* a 3-atom Ag cluster on bare rutile TiO2(110), lowest heaped or upright form: r2SCAN+rVV10 (remark: depends on the slab's thickness) shortest Ag-Ag distance in the cluster 2.60 Å, nearest-neighbour distance to surface O 2.21 Å, Bader charge transfer from the cluster to the support (positive when the cluster loses electrons) 0.75 e, cluster net spin magnetic moment from Hirshfeld analysis 0.0 μ_B, binding energy of the cluster to the surface, relative to the free cluster in the same frozen geometry (positive if bound) 3.06 eV